Computed values

Task: estimate the DFT-r2SCAN result for La5Rh2Pt2 [Cmce, #64].
Answer: electrons per atom (filled shells, La 5d) 2.1, band centre from the Fermi level (filled shells, La 5d) -2.42 eV, electrons per atom (filled shells, La 4f) 0.2, band centre from the Fermi level (filled shells, La 4f) -2.19 eV, electrons per atom (filled shells, Rh 4d) 8.4 and band centre from the Fermi level (filled shells, Rh 4d) -2.41 eV

Task: estimate the r²SCAN+rVV10 result for CaLa2AlN [P4/mmm, #123].
Answer: electrons per atom (filled shells, N 2p) 4.2 and band centre from the Fermi level (filled shells, N 2p) -2.76 eV

Q: What does DFT-r2SCAN give for CaPt2Au3 [P6/mmm]?
A: The electrons per atom (filled shells, Pt 5d) is 9.3, the band centre from the Fermi level (filled shells, Pt 5d) is -2.29 eV, the electrons per atom (filled shells, Au 5d) is 9.7 and the band centre from the Fermi level (filled shells, Au 5d) is -4.44 eV.

Q: What does DFT-r2SCAN give for Ba4RhSn [C2/c, #15]?
A: The electrons per atom (filled shells, Ba 5p) is 6.0, the band centre from the Fermi level (filled shells, Ba 5p) is -14.30 eV, the electrons per atom (filled shells, Rh 4d) is 9.0, the band centre from the Fermi level (filled shells, Rh 4d) is -1.87 eV, the electrons per atom (filled shells, Sn 5s) is 1.7 and the band centre from the Fermi level (filled shells, Sn 5s) is -6.60 eV.

Task: estimate the DFT-r2SCAN result for LaCo9Ga4 [I4/mcm, #140].
Answer: electrons per atom (filled shells, La 5d) 2.3, band centre from the Fermi level (filled shells, La 5d) -2.76 eV, electrons per atom (filled shells, La 4f) 0.2, band centre from the Fermi level (filled shells, La 4f) -1.62 eV, electrons per atom (filled shells, Co 3d) 7.8 and band centre from the Fermi level (filled shells, Co 3d) -2.57 eV

Task: estimate the DFT-r2SCAN result for Gd5Ge3C [P63/mcm, #193].
Answer: electrons per atom (filled shells, Gd 5d) 2.0, electrons per atom (filled shells, Gd 4f) 7.0, band centre from the Fermi level (filled shells, Gd 4f) -4.86 eV, electrons per atom (filled shells, Ge 4s) 1.4, band centre from the Fermi level (filled shells, Ge 4s) -7.85 eV and electrons per atom (filled shells, Ge 4p) 3.1

Q: What does DFT-r2SCAN give for lithium tantalate [R3m, #160]?
A: The electrons per atom (filled shells, Ta 5d) is 2.4, the band centre from the valence band top (filled shells, Ta 5d) is -3.95 eV, the electrons per atom (filled shells, O 2p) is 5.0 and the band centre from the valence band top (filled shells, O 2p) is -2.54 eV.

Q: What does DFT-r2SCAN give for RbLuP2S6 [P-1]?
A: The electrons per atom (filled shells, Rb 4p) is 6.0, the band centre from the valence band top (filled shells, Rb 4p) is -9.63 eV, the electrons per atom (filled shells, Lu 5d) is 1.7, the electrons per atom (filled shells, Lu 4f) is 14, the band centre from the valence band top (filled shells, Lu 4f) is -4.15 eV and the electrons per atom (filled shells, P 3p) is 2.9.

Q: What does r²SCAN+rVV10 give for LaSc2Te4 [Cmcm, #63]?
A: The electrons per atom (filled shells, La 5d) is 1.9, the electrons per atom (filled shells, La 4f) is 0.2, the band centre from the Fermi level (filled shells, La 4f) is -2.49 eV, the electrons per atom (filled shells, Sc 3d) is 1.8, the band centre from the Fermi level (filled shells, Sc 3d) is -3.29 eV and the electrons per atom (filled shells, Te 5s) is 1.7.

Task: estimate the r²SCAN+rVV10 result for C12H17PS3 [P21, #4].
Answer: electrons per atom (filled shells, C 2p) 3.2, electrons per atom (filled shells, H 1s) 0.7, band centre from the valence band top (filled shells, H 1s) -5.71 eV, electrons per atom (filled shells, P 3p) 2.7, electrons per atom (filled shells, S 3p) 4.4 and band centre from the valence band top (filled shells, S 3p) -1.93 eV

Q: What does DFT-r2SCAN give for K2SnCl4·H2O [Pnma, #62]?
A: The electrons per atom (filled shells, K 3p) is 6.0, the band centre from the valence band top (filled shells, K 3p) is -12.07 eV, the electrons per atom (filled shells, Sn 5s) is 1.9, the band centre from the valence band top (filled shells, Sn 5s) is -4.12 eV, the electrons per atom (filled shells, Sn 5p) is 1.2 and the band centre from the valence band top (filled shells, Sn 5p) is -2.57 eV.

Q: What does DFT-r2SCAN give for KPdF5 [C2/c, #15]?
A: The electrons per atom (filled shells, K 3p) is 6.0, the band centre from the valence band top (filled shells, K 3p) is -9.57 eV, the electrons per atom (filled shells, Pd 4d) is 7.5, the band centre from the valence band top (filled shells, Pd 4d) is -3.51 eV, the electrons per atom (filled shells, F 2p) is 5.5 and the band centre from the valence band top (filled shells, F 2p) is -2.53 eV.

Task: estimate the r²SCAN+rVV10 result for CsLaCdPo3 [Cmcm, #63].
Answer: electrons per atom (filled shells, Cd 4d) 10, band centre from the valence band top (filled shells, Cd 4d) -8.52 eV, electrons per atom (filled shells, Po 6p) 4.8 and band centre from the valence band top (filled shells, Po 6p) -1.51 eV

Q: What does DFT-r2SCAN give for Ca6Sn2P [P-62m, #189]?
A: The electrons per atom (filled shells, Sn 5s) is 1.7, the band centre from the Fermi level (filled shells, Sn 5s) is -7.26 eV, the electrons per atom (filled shells, Sn 5p) is 4.4, the band centre from the Fermi level (filled shells, Sn 5p) is -1.76 eV, the electrons per atom (filled shells, P 3p) is 4.9 and the band centre from the Fermi level (filled shells, P 3p) is -3.27 eV.

Task: estimate the DFT-r2SCAN result for PaCr2B6 [Immm, #71].
Answer: electrons per atom (filled shells, B 2p) 2.4 and band centre from the Fermi level (filled shells, B 2p) -5.30 eV

Task: estimate the r²SCAN+rVV10 result for Rb7O2BrCl2 [Imm2, #44].
Answer: electrons per atom (filled shells, Rb 4p) 6.0, band centre from the valence band top (filled shells, Rb 4p) -11.52 eV, electrons per atom (filled shells, O 2p) 5.4, band centre from the valence band top (filled shells, O 2p) -0.33 eV, electrons per atom (filled shells, Br 4p) 5.8 and band centre from the valence band top (filled shells, Br 4p) -4.11 eV

Task: estimate the DFT-r2SCAN result for Li6US6 [R-3m, #166].
Answer: electrons per atom (filled shells, U 6d) 2.9, electrons per atom (filled shells, U 5f) 2.8, band centre from the valence band top (filled shells, U 5f) -1.32 eV, electrons per atom (filled shells, S 3p) 4.8 and band centre from the valence band top (filled shells, S 3p) -1.74 eV

Q: What does DFT-r2SCAN give for La2Zn3Ge [Pmm2, #25]?
A: The electrons per atom (filled shells, La 5d) is 2.5, the band centre from the Fermi level (filled shells, La 5d) is -1.85 eV, the electrons per atom (filled shells, La 4f) is 0.1, the band centre from the Fermi level (filled shells, La 4f) is -1.45 eV, the electrons per atom (filled shells, Zn 3d) is 9.9 and the band centre from the Fermi level (filled shells, Zn 3d) is -7.34 eV.

Task: estimate the DFT-r2SCAN result for Mo4Cr2Al3C3 [C2/c].
Answer: electrons per atom (filled shells, C 2p) 3.1 and band centre from the Fermi level (filled shells, C 2p) -5.35 eV

Q: What does r²SCAN+rVV10 give for Bi2MgSe4 [Fd-3m, #227]?
A: The electrons per atom (filled shells, Bi 6s) is 2.0, the band centre from the valence band top (filled shells, Bi 6s) is -9.97 eV, the electrons per atom (filled shells, Bi 6p) is 2.2, the electrons per atom (filled shells, Se 4p) is 4.8 and the band centre from the valence band top (filled shells, Se 4p) is -2.07 eV.

Q: What does DFT-r2SCAN give for Co5RhGa6 [Cmmm]?
A: The electrons per atom (filled shells, Ga 4p) is 2.3 and the band centre from the Fermi level (filled shells, Ga 4p) is -4.61 eV.

Q: What does r²SCAN+U give for PbCo(SeO3)2 [Pna21, #33]?
A: The electrons per atom (filled shells, Se 4p) is 2.1, the band centre from the valence band top (filled shells, Se 4p) is -5.32 eV, the electrons per atom (filled shells, O 2p) is 4.9 and the band centre from the valence band top (filled shells, O 2p) is -3.29 eV.

Task: estimate the DFT-r2SCAN result for Sc8Ge3Se4S [R-3m, #166].
Answer: electrons per atom (filled shells, Se 4p) 4.8, band centre from the Fermi level (filled shells, Se 4p) -4.68 eV, electrons per atom (filled shells, S 3p) 4.8 and band centre from the Fermi level (filled shells, S 3p) -5.18 eV

Task: estimate the DFT-r2SCAN result for Ca2PdCu [Fm-3m, #225].
Answer: electrons per atom (filled shells, Pd 4d) 9.7, band centre from the Fermi level (filled shells, Pd 4d) -2.92 eV, electrons per atom (filled shells, Cu 3d) 9.9 and band centre from the Fermi level (filled shells, Cu 3d) -2.92 eV